Calculated properties

## OH-terminated α-cristobalite SiO2(101) with 4.9 single Si-OH groups per nm², gain peak (mostly the bend of OH bonded to Hf and Si) in the infrared difference spectrum (after less before, reacting groups only, field normal to the surface, 20 cm-1 line width) of the step Al-O-H* + HfCl4 → Al-O-HfCl3* + HCl (earlier: AlMe3 monomer binds at O-H and loses Me as CH4, then H2O replaces the grafted group's Me with OH, releasing CH4 (twice)), cell area 1.6 nm²
r2SCAN+rVV10 results
remark: such values missed their lab check in r2SCAN+rVV10; the product may have lower forms
harmonic vibrational wavenumber ν̃: 1171 cm^-1